First-principles data

At the r²SCAN level, a neutral Al vacancy (site 1 of 6) in ordered Ga0.25Al0.75As (P3m1) (64-atom cell) (remark: doubtful: the moment doesn't fit the electron count, so bands are partly filled on this k-mesh) shows a cell spin magnetic moment of 1.22 μ_B and a maximum local spin moment of 0.293 μ_B.
At the mTASK level, Rh on the Ta site in orthorhombic LaTaO4 (25% Rh) shows a cell spin magnetic moment of 2 μ_B and a maximum local spin moment of 1.125 μ_B.
At the r²SCAN level, neutral interstitial H in InCdGaF6 (P312) (27-atom cell) shows a cell spin magnetic moment of 1 μ_B and a maximum local spin moment of 0.122 μ_B.
According to PBEsol+D3, neutral antisite Ag on the Sb sublattice in RbNaAgSb (P2_1/m) (32-atom cell) (remark: doubtful) has a cell spin magnetic moment of 0.189 μ_B and a maximum local spin moment of 0.025 μ_B.
According to DFT-LDA, a neutral Se vacancy (site 5 of 5) in ordered ZrSnS1.5Se2.5 (P3m1) (36-atom cell) (remark: doubtful) has a cell spin magnetic moment of 0.000 μ_B and a maximum local spin moment of 0.000 μ_B.
According to GGA-PBEsol, As on the S site in ordered KNaS0.5Se0.5 (P4mm) (1 in 4) has a cell spin magnetic moment of 1 μ_B.
According to MS0, Ga on the Si site in beta-KSiH3 (1 in 8) has a cell spin magnetic moment of 1 μ_B and a maximum local spin moment of 0.267 μ_B.
At the optPBE-vdW level, C substituting for N (site 2 of 8) in InAlN2 (Pm) (6.25% C) (remark: doubtful: the k-mesh, or the interpolation on it, may be too coarse) shows a cell spin magnetic moment of 0.498 μ_B and a maximum local spin moment of 0.137 μ_B.
At the GGA-PBEsol level, a neutral Y vacancy (site 3 of 3) in Y6TaNbO14 (C2/m) (44-atom cell) (remark: doubtful: the moment doesn't fit the electron count, so bands are partly filled on this k-mesh) shows a cell spin magnetic moment of 2.748 μ_B and a maximum local spin moment of 0.686 μ_B.
At the PBEsol+SOC level, a neutral S vacancy (site 1 of 3) in MgGd3AlS7 (P6_3) (24-atom cell) (remark: doubtful) shows a cell spin magnetic moment of 41.72 μ_B, a maximum local spin moment of 6.731 μ_B and a largest magnitude of the atomic orbital moment μL of 0.058 μ_B.
According to vdW-DF-cx, Au substituting for Hg in Mg3HgSe4 (Pmn21) (1 in 4) has a cell spin magnetic moment of 0.997 μ_B and a maximum local spin moment of 0.266 μ_B.
According to TASK, Ge on the Al site (site 3 of 3) in ordered In0.5Ga0.125Al0.375P (Pm) (1 in 6) (remark: doubtful: the moment doesn't fit the electron count, so bands are partly filled on this k-mesh) has a cell spin magnetic moment of 0.556 μ_B and a maximum local spin moment of 0.120 μ_B.
At the TASK level, vanadium on the Si site in K2NiF4-type Ca2SiO4 (1 in 9) shows a cell spin magnetic moment of 1 μ_B and a maximum local spin moment of 1.021 μ_B.
At the DFT-LDA level, the neutral B self-interstitial in rhombohedral BN (50-atom cell) shows a cell spin magnetic moment of 1 μ_B and a maximum local spin moment of 0.226 μ_B.
At the BEEF-vdW level, Te on the Ga site in zinc-blende GaN (F-43m) (1 in 16) (remark: doubtful: the moment doesn't fit the electron count, so bands are partly filled on this k-mesh) shows a cell spin magnetic moment of 0.630 μ_B and a maximum local spin moment of 0.119 μ_B.
At the GGA-PBEsol level, P substituting for O in Sr3ScCrO6 (R-3c) (1 in 24) (remark: not the ground state) shows a cell spin magnetic moment of 11 μ_B and a maximum local spin moment of 2.298 μ_B.